{"formula": "pyrochlore Pt2In2O7", "xc": "a search for hops corrected in HSE06 (with a learned potential, which alone relaxed some or all structures)", "lowest barrier to long-range interstitial Cu migration with the HSE06 hybrid functional [eV]": 1.98}
{"formula": "magnesite (MgCO3)", "sg": "R-3c, #167", "case": "ion: Cu, by: interstitial, directions: 1", "xc": "a search for hops corrected in HSE06 (with a learned potential, which alone relaxed some or all structures)", "lowest barrier to long-range interstitial Cu migration with the HSE06 hybrid functional [eV]": 0.846}
{"formula": "Ca2BiVO6", "sg": "Cmc21, #36", "case": "ion: Cu, by: interstitial, directions: 1", "xc": "HSE06 (on a learned potential's structures, which DFT didn't relax again where its forces were small, with any size correction from that potential's own relaxations, and in HSE06's lattice)", "lowest barrier to long-range interstitial Cu migration with the HSE06 hybrid functional [eV]": 0.359}
{"formula": "ZrSnO4", "sg": "P2/c, #13", "case": "ion: Cu, by: interstitial, directions: 1", "xc": "HSE06 (on a learned potential's structures, which DFT didn't relax again where its forces were small, with any size correction from that potential's own relaxations, and in HSE06's lattice)", "lowest barrier to long-range interstitial Cu migration with the HSE06 hybrid functional [eV]": 0.394}
{"formula": "YCrGeO5", "sg": "Pbam, #55", "xc": "HSE06 (on a learned potential's structures, which DFT didn't relax again where its forces were small, with any size correction from that potential's own relaxations, and in HSE06's lattice)", "lowest barrier to long-range interstitial Cu migration with the HSE06 hybrid functional [eV]": 1.154}
{"formula": "GeSiO4", "sg": "I-4, #82", "xc": "a search for hops corrected in HSE06 (with a learned potential, which alone relaxed some or all structures)", "lowest barrier to long-range interstitial Cu migration with the HSE06 hybrid functional [eV]": 0.258}
{"formula": "Sr2La2O5", "sg": "Cmce, #64", "xc": "HSE06 (on a learned potential's structures, which DFT didn't relax again where its forces were small, with any size correction from that potential's own relaxations, and in HSE06's lattice)", "lowest barrier to long-range interstitial Cu migration with the HSE06 hybrid functional [eV]": 0.896}
{"formula": "TlPaO3", "sg": "Pm-3m, #221", "xc": "a search for hops corrected in HSE06 (with a learned potential, which alone relaxed some or all structures)", "lowest barrier to long-range interstitial Cu migration with the HSE06 hybrid functional [eV]": 1.044}
{"formula": "BaGd2ZnO5", "sg": "Pnma", "case": "ion: Cu, by: interstitial, directions: 1", "xc": "a search for hops corrected in HSE06 (with a learned potential, which alone relaxed some or all structures)", "lowest barrier to long-range interstitial Cu migration with the HSE06 hybrid functional [eV]": 0.52}
{"formula": "inverse spinel FeGa2O4", "sg": "Imma, #74", "xc": "a search for hops corrected in HSE06 (with a learned potential, which alone relaxed some or all structures)", "lowest barrier to long-range interstitial Cu migration with the HSE06 hybrid functional [eV]": 0.475}
{"formula": "monoclinic HfO2", "sg": "P21/c, #14", "xc": "a search for hops corrected in HSE06 (with a learned potential, which alone relaxed some or all structures)", "lowest barrier to long-range interstitial Cu migration with the HSE06 hybrid functional [eV]": 1.907}
{"formula": "perovskite GdScO3", "xc": "HSE06 (on a learned potential's structures, which DFT didn't relax again where its forces were small, with any size correction from that potential's own relaxations, and in HSE06's lattice)", "lowest barrier to long-range interstitial Cu migration with the HSE06 hybrid functional [eV]": 0.398}
{"formula": "FeVSbO6", "sg": "P42nm", "xc": "HSE06 (on a learned potential's structures, which DFT didn't relax again where its forces were small, with any size correction from that potential's own relaxations, and in HSE06's lattice)", "lowest barrier to long-range interstitial Cu migration with the HSE06 hybrid functional [eV]": 1.151}
{"formula": "MgV2O5", "sg": "Cmcm, #63", "xc": "HSE06 (on a learned potential's structures, which DFT didn't relax again where its forces were small, with any size correction from that potential's own relaxations, and in HSE06's lattice)", "remark": "here with no correction for the supercell's size", "lowest barrier to long-range interstitial Cu migration with the HSE06 hybrid functional [eV]": 0.621}
{"formula": "Ti2SnO6", "sg": "P-31m", "xc": "a search for hops corrected in HSE06 (with a learned potential, which alone relaxed some or all structures)", "remark": "here with no correction for the supercell's size", "lowest barrier to long-range interstitial Cu migration with the HSE06 hybrid functional [eV]": 0.941}
{"formula": "Sr3V5O12", "sg": "Ia-3d, #230", "case": "ion: Cu, by: interstitial, directions: 1", "xc": "a search for hops corrected in HSE06 (with a learned potential, which alone relaxed some or all structures)", "remark": "here with no correction for the supercell's size", "lowest barrier to long-range interstitial Cu migration with the HSE06 hybrid functional [eV]": 0.729}
{"formula": "AgTaN2", "sg": "I-42d, #122", "case": "ion: Cu, by: interstitial, directions: 1", "xc": "a search for hops corrected in HSE06 (with a learned potential, which alone relaxed some or all structures)", "lowest barrier to long-range interstitial Cu migration with the HSE06 hybrid functional [eV]": 0.795}
{"formula": "geikielite (MgTiO3)", "sg": "R-3, #148", "case": "ion: Cu, by: interstitial, directions: 1", "xc": "HSE06 (on a learned potential's structures, which DFT didn't relax again where its forces were small, with any size correction from that potential's own relaxations, and in HSE06's lattice)", "lowest barrier to long-range interstitial Cu migration with the HSE06 hybrid functional [eV]": 1.007}
{"formula": "ilmenite-type MgGeO3", "sg": "R-3", "xc": "HSE06 (on a learned potential's structures, which DFT didn't relax again where its forces were small, with any size correction from that potential's own relaxations, and in HSE06's lattice)", "lowest barrier to long-range interstitial Cu migration with the HSE06 hybrid functional [eV]": 0.922}
{"formula": "SrVO3Cl", "sg": "Pnma, #62", "xc": "HSE06 (on a learned potential's structures, which DFT didn't relax again where its forces were small, with any size correction from that potential's own relaxations, and in HSE06's lattice)", "lowest barrier to long-range interstitial Cu migration with the HSE06 hybrid functional [eV]": 0.278}
{"formula": "Ca4Hf4O11", "sg": "Pm, #6", "xc": "a search for hops corrected in HSE06 (with a learned potential, which alone relaxed some or all structures)", "lowest barrier to long-range interstitial Cu migration with the HSE06 hybrid functional [eV]": 2.347}
{"formula": "MgZrN2", "sg": "R-3m", "case": "ion: Cu, by: interstitial, directions: 1", "xc": "HSE06 (on a learned potential's structures, which DFT didn't relax again where its forces were small, with any size correction from that potential's own relaxations, and in HSE06's lattice)", "lowest barrier to long-range interstitial Cu migration with the HSE06 hybrid functional [eV]": 0.246}
{"formula": "Mg2GeO4", "sg": "Pnma, #62", "case": "ion: Cu, by: interstitial, directions: 1", "xc": "HSE06 (on a learned potential's structures, which DFT didn't relax again where its forces were small, with any size correction from that potential's own relaxations, and in HSE06's lattice)", "lowest barrier to long-range interstitial Cu migration with the HSE06 hybrid functional [eV]": 1.103}
{"formula": "GeVO(PO4)", "sg": "P-1, #2", "xc": "HSE06 (on a learned potential's structures, which DFT didn't relax again where its forces were small, with any size correction from that potential's own relaxations, and in HSE06's lattice)", "lowest barrier to long-range interstitial Cu migration with the HSE06 hybrid functional [eV]": 0.886}